DFT results

With rev-vdW-DF2, we obtain for the point defect Li(Ti) in orthorhombic CaTi₂O₄ (Cmcm) (substitution level 1/12) (remark: doubtful: it includes the strain energy of another functional's geometry) a substitution energy E_sub of 0.02 eV.